Simulation summary

## H/Ru(0001) (1 ML, fcc hollow), C atom (bonded to H and 2 N; C-N 1.32 to 1.34 Å) of intact adsorbed 1,2,4-triazole, coverage 0.99 per nm²
r2SCAN on r2SCAN+rVV10 geometries results
remark: a charge-transfer final state, so the main line may lie higher
Bader charge of C (with the core hole, counting its charge): -0.24 e
adsorbate's gain of Bader electrons with the core hole (which overstates the charge transfer): 0.72

## α-cristobalite SiO₂(101) with 4.9 Q³ silanols/nm², C atom (in C8H21HfN2O; bonded to 2 H, N and C; one of 4 alike) of the adsorbed product of the step O-Hf(NEt2)3* + H2O → O-Hf(NEt2)2(OH)* + HNEt2 (earlier: Hf(NEt2)4 binds at O-H and loses NEt2 as HNEt2), coverage 0.61 per nm²
r2SCAN on r2SCAN+rVV10 geometries results
remark: the product may have lower forms
Bader charge of C (ground state): 0.44 e
Bader charge of C (with the core hole, counting its charge): -0.72 e
adsorbate's gain of Bader electrons with the core hole (which overstates the charge transfer): 0.08
range of the initial-state C 1s shifts over the like atoms (highest less lowest): 0.49 eV